First-principles data

crystal & symmetry & case & functional & E_vac − E_CBM [eV] \\
\hline
(001) monoclinic Cd2Mg2Se3Te surface & C2, No. 5 & outermost layer half a layer of Te, subsurface Cd, from the bulk band edges & r²SCAN+rVV10 & 4.7 \\
(110) orthorhombic BeMgO2 surface & Pna2_1, No. 33 & outermost layer O, subsurface Be, O and Mg, from the bulk band edges & r²SCAN & 1.1 \\